lithium bismuthate (space group R-3c, No. 167) by MACE-MPA-0 (machine-learned potential) -> single-crystal elastic constant C44 55.81 GPa
Hf2 Pt2 S7 Se1 (space group Cm, No. 8) by revPBE -> calculated VBM–CBM gap 0.66 eV
cobalt digermanide (space group Cmce, No. 64), +1% (001) biaxial strain by DFT (PBEsol) -> lattice parameter a 10.88 angstrom, unit cell dimension b 5.643 angstrom, cell length c 5.551 angstrom, theoretical density 7.961 g/cm^3, average nearest-neighbour interatomic distance 2.450 angstrom, shortest Co nearest-neighbour distance 2.450 angstrom; vs expt.: unstrained CoGe2 (face-centered orthorhombic): density 7.5 g/cm³
Ge1 Mn3 (space group Pm-3m, No. 221) by PET-OMat-S (machine-learned potential) -> E_form -0.14 eV/atom
Al1 Hf2 Nb1 O8 (space group I-4, No. 82) by TPSS (remark: doubtful: it includes the strain energy of another functional's geometry) -> E_form -3.15 eV/atom
Ba2 O6 Sn1 Ti1 (space group P4/mmm, No. 123), -1.2% uniaxial strain parallel to [001] by HSEsol -> calculated VBM–CBM gap 3.19 eV
Cd1 Mg1 O4 Zn2 (space group P3m1, No. 156), +2.25% (0001) biaxial strain, out-of-plane dimension fixed by DFT (r2SCAN) -> strain energy per atom 10.43 meV per atom, ⟨σ∥⟩ (tension positive) 5.658 GPa
silica (space group R32, No. 155) by PBE+D3 -> calculated VBM–CBM gap 5.63 eV; vs expt.: SiO2 (quartz, P3121): band gap 9.0 eV (approximate)
Co1 Cu5 Ni4 (space group P-6m2, No. 187), -2.25% (0001) biaxial strain by DFT (PBEsol) (remark: doubtful) -> out-of-plane strain normal to (0001) 1.406 %
Co1 Ge1 Ir1 Si1 (space group P21, No. 4), +1.5% uniaxial strain parallel to [100] by PET-OMat-S (machine-learned potential) -> strain energy per atom 1.037 meV per atom, longitudinal stress in uniaxial tension (+) or compression (−) 1.620 GPa
Ag1 Ta1 W3 (space group Cm, No. 8), +2% uniaxial strain parallel to [001] by DFT (PBEsol) -> strain energy per atom 6.718 meV per atom, longitudinal stress in uniaxial tension (+) or compression (−) 6.443 GPa
CdSnP2 (space group P3m1), +1.5% uniaxial strain along [11-20] by DFT (PBEsol) -> lattice parameter a 4.138 angstrom, cell length c 6.783 angstrom, theoretical density 4.782 g/cm^3, average nearest-neighbour interatomic distance 2.502 angstrom, shortest Cd nearest-neighbour distance 2.487 angstrom, first-shell Cd bond distance (max.) 2.634 angstrom; vs expt.: unstrained CdSnP2 (chalcopyrite, I-42d): density 4.86 g/cm³ (from lattice constants)
GaSe (space group P63/mmc) by hybrid DFT (HSE06) -> calculated VBM–CBM gap 0.00 eV; vs expt.: GaSe (phase not stated): band gap 2.03 eV
As5 Sn3 (space group R3m, No. 160), pressurized to 1 GPa by DFT (PBEsol) -> lattice parameter a 7.965 angstrom, cell length c 9.924 angstrom, theoretical density 6.676 g/cm^3, average nearest-neighbour interatomic distance 2.650 angstrom, mean bond length between the Sn site and its 6 nearest neighbours 2.840 angstrom
Ge1 S2 Se2 Si1 (space group P1, No. 1), ordered P1 structure with 67% unlike-atom pairs by DFT (r2SCAN) -> theoretical density 3.529 g/cm^3, average nearest-neighbour interatomic distance 2.200 angstrom
Br6 Cd1 Ge2 (space group P-3m1, No. 164) by HSE06@PBE -> calculated Eg^dir 3.088 eV